- ordered Sn0.5Ge0.5 in Cm, V_Ge^{0} (next to 2 Ge and 2 Sn), in the tin-rich limit, using a cell of 36 atoms: SG4 (remark: doubtful: it includes the strain energy of another functional's geometry) ΔEf 1.39 eV
- Pd3SbO8 in R-3m, O_i^{0}, simulation box of 24 atoms: DFT-r2SCAN DOS within ~0.4 eV of EF 0.365 states/eV per atom